DFT results

r2SCAN run on low-density amorphous structure of InGaZnO4 at 5.24 grams per cubic centimetre, O atom (bonded to 3 In and 1 Ga; 3.10 Å from the defect) at an O vacancy holding one H (charge +1; as H on metal; the missing O was bonded to 1 In, 1 Ga and 1 Zn; nearest metals Zn at 1.9 Å, In at 2.2 Å, Zn at 2.7 Å, Ga at 2.9 Å and In at 3.2 Å) (remark: such values missed their lab check; a learned potential made the glass) finished: ¹⁷O quadrupolar coupling constant C_Q = -3.52 MHz, electric field gradient asymmetry parameter = 0.22
HSE06 on r²SCAN geometries run on amorphous gallium-zinc oxide (1:5 Ga:Zn), O atom (neighbours Zn at 1.84 Å (which has 4 O), Zn at 1.89 Å (4 O), Zn at 1.91 Å (3 O); 2.93 Å from the defect) at interstitial H (charge -1; as H on metal; nearest metals Zn at 1.6 Å, Zn at 1.7 Å, Zn at 3.2 Å, Zn at 3.2 Å and Zn at 3.2 Å) (remark: such values missed their lab check; a learned potential made the glass; usually not the lowest form at this charge) finished: ¹⁷O quadrupolar coupling constant C_Q = 5.06 MHz, electric field gradient asymmetry parameter = 0.01
HSE06 on r²SCAN geometries run on amorphous indium gallium zinc oxide with an atomic ratio of In:Ga:Zn = 2:1:2, O atom (bonded to 2 In, 1 Ga and 1 Zn; 3.92 Å from the defect) at an O vacancy (charge 0; the missing O was bonded to 3 In and 1 Ga; nearest metals Ga at 1.8 Å, In at 2.0 Å, In at 2.4 Å, In at 2.5 Å and Ga at 3.5 Å) (remark: such values missed their lab check; a learned potential made the glass; the sign means little, as η is near 1) finished: ¹⁷O quadrupolar coupling constant C_Q = -0.97 MHz
HSE06 on r²SCAN geometries run on amorphous indium-gallium oxide (3:1 In:Ga), O atom (bonded to 3 In at 2.07 to 2.25 Å), sample 4, generated by quenching, no defect introduced (remark: such values missed their lab check; a learned potential made the glass) finished: ¹⁷O quadrupolar coupling constant C_Q = -3.41 MHz
HSE06 on r²SCAN geometries run on amorphous indium-zinc oxide (1:1 In:Zn), O atom (bonded to 2 In and 2 Zn; 3.37 Å from the defect) at an O vacancy (charge 0; the missing O was bonded to 1 In and 3 Zn; nearest metals In at 1.7 Å, Zn at 1.7 Å, Zn at 1.7 Å, Zn at 2.6 Å and Zn at 3.3 Å) (remark: such values missed their lab check; a learned potential made the glass) finished: ¹⁷O quadrupolar coupling constant C_Q = 2.70 MHz
HSE06 on r²SCAN geometries run on amorphous In-Ga-Zn oxide (In:Ga:Zn = 1:1:2), O atom (bonded to 2 In, 1 Ga and 1 Zn; 3.20 Å from the defect) at an O vacancy holding one H (charge -1; as H on metal; the missing O was bonded to 2 In and 2 Zn; nearest metals In at 1.7 Å, Zn at 1.9 Å, Zn at 2.0 Å, Zn at 2.6 Å and Zn at 3.3 Å) (remark: such values missed their lab check; a learned potential made the glass; it may ionize in a larger cell; metals trap two of the electrons, and in HSE06 such forms are almost never as stable as charge +1; includes a lasting rearrangement of the glass) finished: ¹⁷O quadrupolar coupling constant C_Q = 2.35 MHz
r2SCAN run on amorphous indium gallium zinc oxide with an atomic ratio of In:Ga:Zn = 5:1:3, O atom (bonded to 2 In and 1 Zn; to 2 In and 2 Zn without the defect; 2.71 Å from the defect) at an O vacancy (charge +2; the missing O was bonded to 1 Ga and 2 Zn; nearest metals Zn at 2.4 Å, Ga at 2.5 Å, Zn at 2.7 Å, Zn at 3.0 Å and Zn at 3.4 Å) (remark: such values missed their lab check; a learned potential made the glass; includes a lasting rearrangement of the glass) finished: ¹⁷O quadrupolar coupling constant C_Q = 4.86 MHz, electric field gradient asymmetry parameter = 0.87
r2SCAN run on amorphous In-Ga-Zn oxide (In:Ga:Zn = 3:1:2), O atom (bonded to 2 In and 1 Zn at 1.88 to 2.07 Å), defect-free, quenched sample 4 (remark: such values missed their lab check; a learned potential made the glass) finished: ¹⁷O quadrupolar coupling constant C_Q = 5.05 MHz, electric field gradient asymmetry parameter = 0.56
HSE06 on r²SCAN geometries run on am-Ga2O3, O atom (bonded to 3 Ga; 3.55 Å from the defect) (the higher in coupling of 2 such) at interstitial H (charge +1; as a hydroxyl; nearest metals Ga at 2.4 Å, Ga at 2.5 Å, Ga at 2.6 Å, Ga at 2.6 Å and Ga at 2.7 Å) (remark: such values missed their lab check; a learned potential made the glass) finished: ¹⁷O quadrupolar coupling constant C_Q = 6.26 MHz
r²SCAN with semicore states run on amorphous indium gallium zinc oxide with an atomic ratio of In:Ga:Zn = 1:1:4, O atom (bonded to 1 In and 3 Zn at 1.97 to 2.19 Å) (the lower in coupling of 2 such), sample 2, generated by quenching, no defect introduced (remark: such values missed their lab check; a learned potential made the glass) finished: ¹⁷O quadrupolar coupling constant C_Q = -2.69 MHz
r²SCAN with semicore states run on amorphous In-Ga-Zn oxide (In:Ga:Zn = 5:1:6), O atom (bonded to 3 Zn at 1.89 to 1.91 Å), defect-free, quenched sample 3 (remark: such values missed their lab check; a learned potential made the glass) finished: ¹⁷O quadrupolar coupling constant C_Q = 3.32 MHz
r2SCAN run on amorphous indium gallium zinc oxide with an atomic ratio of In:Ga:Zn = 4:2:3, O atom (bonded to 2 In and 2 Ga; 2.92 Å from the defect) at an O vacancy (charge +2; the missing O was bonded to 2 In and 2 Ga; nearest metals Ga at 2.3 Å, In at 2.3 Å, Ga at 2.6 Å, In at 2.6 Å and In at 3.4 Å) (remark: such values missed their lab check; a learned potential made the glass) finished: ¹⁷O quadrupolar coupling constant C_Q = 2.28 MHz, electric field gradient asymmetry parameter = 0.23